{"formula": "GeC₅Si₂", "sg": "Cm", "case": "+1% axial strain in the [100] direction", "xc": "HSE06@PBE", "calculated minimum direct band gap [eV]": 2.606}
{"formula": "Ga₂AlAs₃", "sg": "P3m1", "xc": "HSE06", "calculated minimum direct band gap [eV]": 1.208}
{"formula": "Li₂RhAlO₄", "sg": "P3̄m1", "xc": "HSE06", "calculated minimum direct band gap [eV]": 3.257}
{"formula": "Zr₃Si₃N₈", "sg": "C2", "case": "pressure: 8 GPa", "xc": "PBEsol", "calculated minimum direct band gap [eV]": 1.493}